Simulation summary

At the r2SCAN+rVV10 on r2SCAN geometries level, a single Ge interstitial in silicon-rich amorphous SiN:H with 13% H content (total charge +2, E_F halfway between the band edges, sample mean over cells with the metal at each cell's lowest-energy site) (remark: not checked against measurements; the glass is a bond-switching model) shows an E_sol (ref. bulk Ge) of 3.31 eV and an incorporation energy relative to an isolated Ge atom of -0.75 eV.